Computed values

wurtzite cadmium telluride, Be substituting for Cd (BeCd), 1-in-18 replacement | DFT (r2SCAN) | lattice constant a 4.597 Å | unit-cell parameter c 7.547 Å | avg. dopant–NN distance (4 neighbors) 2.516 Å | change in cell volume per atom -2.377 %